Simulation summary

An added Al atom (bonded to 5 O at 1.83 to 2.06 Å; 2.4 Å into the amorphous HfO2 from the electrode's outer plane) at Al on Hf's site (2.4 Å into the amorphous HfO2 from the electrode's outer plane) in a stack of MIM capacitor with TiN(001) electrodes, amorphous HfO2 and amorphous SiO2 dielectrics and 1.7 added O per nm² was studied in DFT-r2SCAN (remark: one small model of the interface; includes a wider rearrangement of the stack), where its Al Bader charge (ground state) equals 2.58 e and its number of electrons gained by the core-ionized atom in bands within ~1 eV of E_F equals 0.03.
Within RPBE//rev-vdW-DF2, CH3CH(CH3)NCHCHNC(CH2)CH3(ads) on NiSi(111) with Ni/Si termination (remark: the same calculation in rev-vdW-DF2 missed its lab check) is found to have an adsorption energy (negative values indicate binding) of -2.12 eV and a formation energy (gas-phase references: CH4, NH3, H2) of 8.72 eV.
Within scalar-relativistic r2SCAN, an isolated pair of neutral He and Rb atoms (lowest electronic state found, relative to the separate atoms) (remark: not checked against measurements) is found to have an interatomic potential at 0.7 Å of 76.93 eV, an interatomic potential at 0.8 Å of 51.34 eV, an interatomic potential at 0.9 Å of 35.82 eV, an interatomic potential at 1 Å of 25.65 eV, an interatomic potential at 1.1 Å of 18.55 eV and an interatomic potential at 1.2 Å of 13.42 eV.
A Ga atom (neighbours O at 1.83, 1.88, 1.95 and 2.07 Å; nearest metal Ga at 2.99 Å; 1.67 Å from the defect) at an O vacancy (charge +1; the missing O was bonded to 3 Ga; nearest metals Ga at 1.7 Å, Ga at 1.7 Å, Zn at 3.1 Å, Ga at 3.3 Å and Zn at 3.3 Å) in a-InGaZnO (In:Ga:Zn = 1:3:2) was studied in DFT-r2SCAN (remark: a learned potential made the glass; this form is never the stable one in HSE06), where its integrated s spin density within the atom's PAW sphere equals 0.015 electrons, its l = 1 projected spin population in the atom's PAW augmentation sphere equals 0.027 electrons and its net spin of d character in the atom's projector augmented-wave sphere equals 0.013 electrons.
Within binary-encounter-Bethe (BEB) theory on Hartree-Fock orbitals with an ωB97M-V threshold, gaseous Al(CF3)3 (name: tris(trifluoromethyl)aluminium) (remark: not checked against measurements) is found to have a total cross section for ionization by electron impact at 100 eV of 14.2 Å², a total cross section for ionization by electron impact at 200 eV of 13.4 Å², a total cross section for ionization by electron impact at 500 eV of 9.03 Å² and a total cross section for ionization by electron impact at 1000 eV of 5.80 Å².
AlHCl on Ru(0001) was studied in rev-vdW-DF2, where its net QTAIM charge on the adsorbate equals 0.72 e, its adsorption-induced work function change at a coverage of one adsorbate per 1.02 nm² equals 0.33 eV and its largest harmonic frequency of the adsorbed species equals 1723 cm^-1.
the gas-phase addition MoO2Br2 + Si2H6 → Mo(SiH3O)2Br2 was studied in ωB97X-D3(BJ), where its Si–Si distance of the broken bond in the product equals 5.42 Å, its residual Mayer bond order of the cleaved Si-Si bond in the product equals 0.00, its length of the new silicon–oxygen bond in the reaction product equals 1.67 Å, its Mayer bond index for the Si-O bond formed in the product equals 0.98, its Hirshfeld charge at the Mo center of the product equals 0.73 e and its Hirshfeld charge of the reaction-site Si atom in the product equals 0.38 e.
BuPO3H2 adsorbed on bare Co(0001) (coverage 0.68 per nm², intact) was studied in vdW-DF2 (remark: the same calculation in r2SCAN+rVV10 missed its lab check), where its E_ads (negative for stable adsorption) equals -0.85 eV.
Within transition-state theory on r2SCAN+rVV10, the reaction Zr(NMe2)4 → C8H23N4Zr* + H* (by C-H scission; Zr(NMe2)4 = tetrakis(dimethylamido)zirconium) at a full inhibitor layer of bis(dimethylamino)dimethylsilane (bound by SiMe2(NMe2)2 → SiC4H12N* + C2H6N*; 1.3 per nm²), less one molecule per cell, on clean W(110) (1.48 nm² cell, gas at 10 Pa) (remark: not checked against measurements; its electronic state is in doubt; with estimated vibrations) is found to have a log10(r_net / s⁻¹) per site at 150 °C, competing reactions neglected of 4.2, a log10(r_net / s⁻¹) per site at 250 °C, competing reactions neglected of 4.1 and a log10(r_net / s⁻¹) per site at 350 °C, competing reactions neglected of 4.1.
Within DD-r2SCAN, the oxygen self-interstitial neighboring the oxygen self-interstitial in ferroelectric orthorhombic HfO2 (in its lowest form at each charge) (remark: not checked against measurements) is found to have an E(0/+2) - E_VBM of 1.33 eV, a dε(+2/0)/dP, referenced to the VBM of -14 meV/GPa and a d[E_C − ε(+2/0)]/dP of 25 meV/GPa.
the reaction SiI3CH3* → CH3* + SiI3* on Si-terminated tetragonal MoSi2(112) was studied in harmonic transition-state theory on RPBE//rev-vdW-DF2 (remark: the surface itself rearranges; only an estimate, as no saddle converged; further bonds break past the saddle), where its log10 of the backward rate constant in site⁻¹ s⁻¹ at 300 °C and unit coverages equals -4.3 and its log10 of the reactive sticking coefficient at 300 °C equals -13.7.
Within LAK on r2SCAN geometries, an In atom (bonded to 5 O; to 6 O without the defect; 2.31 Å from the defect) at an O vacancy holding one H (charge +1; as H on metal; the missing O was bonded to 4 In; nearest metals In at 2.1 Å, In at 2.2 Å, In at 2.3 Å, In at 3.0 Å and Ga at 3.3 Å) in non-crystalline In-Ga oxide of metal composition In:Ga = 3:1 (remark: such values missed their lab check, which had only other elements; a learned potential made the glass; the sign means little, as η is near 1) is found to have a ¹¹⁵In quadrupolar coupling constant C_Q of 130 MHz.
migration of N along a Σ3 [1-10](111) symmetric tilt grain boundary in fcc-Rh was studied in DFT-r2SCAN (remark: this method missed its lab check), where its energy penalty for substitutional occupancy by N relative to its most stable state there equals 0.80 eV and its relative stability of the N interstitial (energy above the lowest-energy N state there) equals 0.00 eV.
Within transition-state theory on RPBE-D3(0) on r2SCAN+rVV10 geometries, one H2 molecule on free-standing monolayer h-BN with a ten-atom hole (two fused rings) whose 8 rim atoms each carry one H (the relaxed defect's two sides differ, and one is called the upper) (remark: not checked against measurements; rough, by a factor of ten or more; no tunnelling) is found to have a log10 of the crossing frequency in s⁻¹ through a single pore from the gas at 1 bar, 25 °C of 8.0 and a log10 of the crossing frequency in s⁻¹ through a single pore from the gas at 1 bar, 400 °C of 8.0.
the reaction MoCl5* + Si* → MoCl4* + SiCl* on the Mo(110) surface was studied in RPBE//rev-vdW-DF2 (remark: this method puts whole depositions too far uphill), where its reaction energy at infinite separation of the adsorbed species equals -0.85 eV.
Within scalar-relativistic r2SCAN, a neutral P atom interacting with a neutral Zr atom in vacuum (lowest electronic state found, classical scattering by the repulsive part of the potential, Zr striking P at rest, by laboratory energy) (remark: not checked against measurements) is found to have a nuclear stopping power per unit atomic number density at 395 eV of 581 eV Å², a nuclear stopping power per unit atomic number density at 1184 eV of 1050 eV Å², a nuclear stopping power per unit atomic number density at 3945 eV of 1670 eV Å² and a nuclear stopping power per unit atomic number density at 11836 eV of 2400 eV Å².
3C-SiC (F-43m) containing 1.8×10²¹ cm⁻³ of substitutional Ga_Si (3.7% of the Si sublattice) (periodic array of neutral dopants, at the undoped r2SCAN lattice, no spin-orbit coupling) was studied in LAK on r2SCAN geometries (remark: not checked against measurements; the Fermi level is uncertain), where its valence band maximum relative to the Fermi level equals 0.194 eV and its conduction band minimum relative to the Fermi level equals 2.223 eV.
Within r2SCAN+rVV10, the reaction PH3(g) + CH3* → PH2* + CH4(g) (exchange with a surface group; the molecule's H atom bonds to the surface group's C atom, and the rest of the molecule stays on the surface) at a surface Ga atom at the trench's edge on β2(2×4) reconstruction of otherwise bare GaAs(001) (a neighbouring As bears H, 2.55 nm² cell) is found to have a transition-state interatomic distance of the H–C bond made in the reaction of 1.37 Å, a TS bond length of the P–H bond that is cleaved of 1.84 Å, a TS bond length of the Ga–C bond that is cleaved of 2.20 Å and a lower bound on the TS imaginary frequency of 1195 cm^-1.
Within HSE06 on r2SCAN geometries, a Zn atom (bonded to 4 O; 3.16 Å from the defect) at interstitial H (charge +1; as a hydroxyl; nearest metals In at 2.6 Å, In at 2.6 Å, In at 2.7 Å, Ga at 2.8 Å and Ga at 2.9 Å) in a-InGaZnO (In:Ga:Zn = 3:1:2) (remark: such values missed their lab check; a learned potential made the glass) is found to have a C_Q (e²qQ/h) of ⁶⁷Zn of 27.7 MHz.
Within HSE06 on r2SCAN+rVV10 geometries, tetragonal (P42/nmc) HfO2 with Y on 3.12% of the cation sites and Nb on 3.12% of the cation sites (stress-free, one quasi-random Hf30YNbO64 cell) (remark: not checked against measurements) is found to have a top of the occupied states relative to that of the polar Pca2_1 phase, anion-aligned of -0.15 eV and a ΔE_C relative to the polar Pca21 phase (aligned at the anions) of 0.18 eV.
Within PBEsol on rescaled r2SCAN geometries, an excess carbon atom in a-W2N (in one cell, at the most stable site, with nearby atoms W 2.04, W 2.10, W 2.21, W 2.30, W 2.30, W 2.37 Å away, without zero-point energy) (remark: not checked against measurements; the glass itself settled at a site, which makes this unsure; a learned potential made the glass) is found to have a solution energy at the most stable site (per atom, from diamond) of -0.71 eV.
the third transition state in the aqueous cleavage of the Si-O bond of Si(OH)3-OAl(OH)3⁻ (a cluster model of a silicate of Al) by H3PO4 (3 further explicit waters, etchant at 1 mol/L, associative path; at this point: Si-O breaks) was studied in B3LYP-D4/C-PCM, where its Si–O_LG distance (LG: leaving group) equals 2.145 Å and its absolute value of the imaginary frequency equals 81 cm^-1.
Within HSE06-D3(BJ)//r2SCAN+rVV10, MoO2Cl2 adsorbed on a full inhibitor layer of 2,2,6,6-tetramethyl-3,5-heptanedione (enol) (bound by Hthd + OH* → C11H19O2* + H2O; 1.4 per nm²), less one molecule per cell, on amorphous SiO2 with 4.1 OH per 100 Å² of surface (1.45 nm² cell) (remark: not checked against measurements; one patch of a glass that a learned potential made; the slab has a lower form) is found to have an adsorption energy of the intact molecule, negative when bound of -1.00 eV.
the aqueous cleavage of the Si-Si bond of Si(SiH3)2(OH)-SiH3 (a cluster model of silicon) by water (4 further explicit waters, in pure water, associative path) was studied in ωB97M-V/SMD//B3LYP-D4 (remark: this method missed its lab check; in ωB97M-V/SMD it lies below a neighboring minimum, so is no barrier from that side), where its ΔG(separated reactants → TS2) at 25 °C (H transfer) equals 98.1 kJ/mol and its ΔG‡ of TS4 measured from the separated reactants at 25 °C (step with 2 H transfers) equals 91.9 kJ/mol.
Within one-shot HSE06 on r2SCAN+rVV10 orbitals and geometries, a wurtzite ZnO (11-20) slab model (space group P63mc, 10 cation layers, no substrate) (at -2% biaxial strain, bare) (remark: this method missed its lab check; the k-mesh can miss a band edge) is found to have an IP (bulk VBM, average of both sides) of 7.24 eV.
Within ωB97M-V//ωB97X-D3(BJ), the gas-phase dissociation SnCl3(NHtBu)⁺ → SnCl2(NHtBu) + Cl⁺ (remark: not checked against measurements; the ion is at best metastable) is found to have an E_diss at 0 K of 7.97 eV.
The V_P–H complex in MoP in P-6m2, #187 was studied in r2SCAN+rVV10 on rescaled r2SCAN geometries (remark: not checked against measurements), where its log10 of the vacancy concentration per host atom required to trap 50% of the H at 100 °C equals -12.8, its log10 of the vacancy concentration per host atom required to trap 50% of the H at 400 °C equals -7.5 and its log10 of the vacancy concentration per host atom required to trap 50% of the H at 800 °C equals -5.1.
substitutional SH on the Te site in a freestanding 2H-MoTe2 monolayer was studied in r2SCAN+rVV10 (remark: such values missed their lab check), where its E(-2/-1) - E_VBM equals 1.79 eV, its E_CBM - E(-2/-1) equals -0.62 eV and its (-1/-2) transition level referenced to vacuum equals -3.28 eV.
Titanium at an interstitial site in β-Si3N4 (charge 0, spin 1, about Ci symmetry, nucleus: Si with 4 N at 1.73 to 1.74 Å, 3.47 Å from the atom with the most spin, mean of 2 alike, the lower in isotropic coupling's size of 2 such) was studied in r2SCAN on HSE06 geometries (remark: this charge is never the stable one), where its atomic spin population (Voronoi partitioning) equals 0.000 electrons.
Ga interstitial in hydrogenated amorphous silicon (a-Si:H, 10 at.% H) (Fermi level at mid-gap) was studied in DD-PBE0 on r2SCAN geometries (remark: not checked against measurements; a learned potential made the glass; the cell was lower at charge 0, which isn't counted), where its charge state with the lowest formation energy equals 1 e.
Ca2MgPt2 in Immm, #71 (r2SCAN structure, axes a < b < c) was studied in r2SCAN + spin-orbit coupling, where its ballistic-limit conductance per cross-sectional area, current crossing the (001) plane equals 0.361 ×10¹⁵ S/m², its ballistic-limit conductance per cross-sectional area, current crossing the (100) plane equals 0.494 ×10¹⁵ S/m², its ballistic-limit conductance per cross-sectional area, current crossing the (010) plane equals 0.516 ×10¹⁵ S/m², its ballistic-limit conductance per cross-sectional area, current crossing the (110) plane equals 0.511 ×10¹⁵ S/m², its ballistic-limit conductance per cross-sectional area, current crossing the (101) plane equals 0.496 ×10¹⁵ S/m² and its ballistic-limit conductance per cross-sectional area, current crossing the (011) plane equals 0.487 ×10¹⁵ S/m².
A Si atom (bonded to 3 O at 1.61 to 1.64 Å and 1 Si at 2.39 Å; 1.5 Å into the amorphous SiO2 from the interface) in a stack of nitrided SiO2 on Si(110) was studied in HSE06 ΔSCF (remark: atoms' shifts narrowly missed their lab check; one small model of the interface; the frozen core made Si's shifts 12% too large in test molecules; includes this model's interface dipole), where its ΔBE(Si 2p) vs. the mean in the Si interior equals 2.56 eV.